With PET-OMAD-S (machine-learned potential), we obtain for ordered Mo₀.₅W₀.₅O₃ [Amm2] (remark: doubtful: the cell and its end members may not have kept one structure) an energy of mixing from WO3 and MoO3 in the Cmcm structure of 1.930 meV/atom.